With r2SCAN+rVV10, we obtain for yttrium-doped Hf₀.₅Zr₀.₅O₂ in the polar Pca2_1 phase, Y on 12.5% of cation sites with compensating V_O on 3.12% of O sites (unstressed, one Hf₁₄Zr₁₄Y₄O₆₂ special quasi-random structure, single-domain, long axis labelled 1, positive 3 along the polarization relative to the fluorite parent phase) (remark: functionals disagree widely) a clamped-ion term e33^(0) of 0.50 C m⁻² and an internal-strain contribution to the piezoelectric constant e33 of -1.20 C m⁻².

Calculations on electron-impact dissociative attachment of TiF₄(PH₃) gas forming TiF₃(PH₃) and F⁻ with PBE0-D3(BJ)//ωB97X-D3(BJ) (remark: not checked against measurements) yield a thermochemical threshold at 0 K of 2.12 eV.

Calculations on I adsorbed on clean Ir(111), coverage 7.9 nm⁻² (surface area of 0.76 nm² per cell) with r2SCAN+rVV10 (remark: this method missed its lab check on level shifts) yield a vacuum level relative to the Fermi level of 4.57 eV and a work function shift with respect to the unmodified surface of -1.08 eV.

Calculations on the gas-phase dissociation SiMe3(NMe2) → SiMe3 + NMe2 with ωB97M-V//ωB97X-D3(BJ) (remark: not checked against measurements) yield a 0 K bond dissociation energy of 4.13 eV.